{"compound": "initially bare Si(100), with buckled dimers (p(2×2)), after adding 13.5 F per nm²", "system": "one impact of a neutral 25 eV Ar atom, incident along the normal, aimed at a point 0.1 Å from the middle of the widest gap between the top atoms, on a line that passes 1.44 Å from F 0.5 Å below the top and 0.89 Å from Si 3.5 Å below the top, slab at 0 K, depths below the host's highest atom, negative above it", "method": "r2SCAN molecular dynamics", "remark": "one trajectory, not a mean", "kinetic energy of the projectile at t = 1.2 fs [eV]": 25.03, "kinetic energy of the projectile at t = 7.1 fs [eV]": 25.00, "kinetic energy of the projectile at t = 13 fs [eV]": 24.76, "kinetic energy of the projectile at t = 19 fs [eV]": 23.69, "kinetic energy of the projectile at t = 25.2 fs [eV]": 20.76, "kinetic energy of the projectile at t = 31.9 fs [eV]": 18.85}
{"compound": "bare W(100)", "system": "one impact of a neutral 15 eV He atom, incident along the normal, on a line that passes 1.87 Å from W at the top and 0.60 Å from W 1.5 Å below the top, slab at 0 K, depths below the host's highest atom, negative above it", "method": "r2SCAN molecular dynamics", "remark": "one trajectory, not a mean", "kinetic energy of the projectile at t = 15.4 fs [eV]": 3.47, "kinetic energy of the projectile at t = 18 fs [eV]": 7.81, "kinetic energy of the projectile at t = 24.5 fs [eV]": 7.61, "kinetic energy of the projectile at t = 30.6 fs [eV]": 11.26, "kinetic energy of the projectile at t = 38.5 fs [eV]": 13.63, "kinetic energy of the projectile at t = 43.5 fs [eV]": 13.85}
{"compound": "rearranged a-Si₃N₄ slab with NH₂ and NH species", "system": "one impact of a neutral 5 eV H atom, incident along the normal, on a line that passes 1.12 Å from N 4.2 Å below the top and 0.41 Å from Si 5.2 Å below the top, slab at 0 K, at the moment of the greatest force on the projectile", "method": "r2SCAN molecular dynamics", "remark": "the total energy wasn't well conserved; one trajectory, not a mean; a learned potential made the glass", "projectile kinetic energy [eV]": 1.05}
{"compound": "fluorinated monoclinic HfO2(-111), with 18.3 F per nm²", "system": "one impact of a neutral 5 eV H atom, incident along the normal, aimed at a point 0.1 Å from the highest Hf atom, on a line that passes 0.54 Å from F 1.8 Å above the top and 0.10 Å from Hf at the top, slab at 0 K, at the moment of the greatest force on the projectile", "method": "r2SCAN molecular dynamics", "remark": "the total energy wasn't well conserved; one trajectory, not a mean", "projectile kinetic energy [eV]": 2.24}
{"compound": "rearranged form of amorphous SiO2 with F", "system": "one impact of a neutral 15 eV Ar atom, incident along the normal, on a line that passes 0.56 Å from F 1.4 Å below the top and 0.92 Å from Si 2.3 Å below the top, slab at 0 K, at the moment of the greatest force on the projectile", "method": "r2SCAN molecular dynamics", "remark": "the total energy wasn't well conserved; one trajectory, not a mean; a learned potential made the glass", "projectile kinetic energy [eV]": 7.21}
{"compound": "Cu(111) without adsorbates", "system": "one impact of a neutral 5 eV Cl atom, incident along the normal, aimed at a point 0.1 Å from the highest Cu atom, on a line that passes 0.10 Å from Cu at the top and 1.36 Å from Cu 2.1 Å below the top, slab at 0 K, at the moment of the greatest force on the projectile", "method": "r2SCAN molecular dynamics", "remark": "the total energy wasn't well conserved; one trajectory, not a mean", "projectile kinetic energy [eV]": 0.89}
{"compound": "Pt(111) without adsorbates", "system": "one impact of a neutral 14.3 eV Xe atom, incident at 45° from the normal, on a line that passes 0.88 Å from Pt at the top and 1.29 Å from Pt at the top, slab at 0 K, depths below the host's highest atom, negative above it", "method": "r2SCAN molecular dynamics", "remark": "one trajectory, not a mean", "kinetic energy of the projectile at t = 88.2 fs [eV]": 4.85, "kinetic energy of the projectile at t = 96.3 fs [eV]": 4.40, "kinetic energy of the projectile at t = 142.2 fs [eV]": 6.12, "kinetic energy of the projectile at t = 185.2 fs [eV]": 6.26, "kinetic energy of the projectile at t = 206.6 fs [eV]": 6.22, "kinetic energy of the projectile at t = 249.8 fs [eV]": 6.15}
{"compound": "graphite (0001)", "system": "one impact of a neutral 5 eV Ar atom, incident at 45° from the normal, on a line that passes 1.47 Å from C at the top and 0.92 Å from C at the top, slab at 0 K, depths below the host's highest atom, negative above it", "method": "r2SCAN molecular dynamics", "remark": "the total energy wasn't well conserved; one trajectory, not a mean", "kinetic energy of the projectile at t = 1.3 fs [eV]": 5.03, "kinetic energy of the projectile at t = 15.6 fs [eV]": 4.95, "kinetic energy of the projectile at t = 28.6 fs [eV]": 4.51, "kinetic energy of the projectile at t = 44.2 fs [eV]": 3.04, "kinetic energy of the projectile at t = 49.4 fs [eV]": 2.57, "kinetic energy of the projectile at t = 62.4 fs [eV]": 2.26}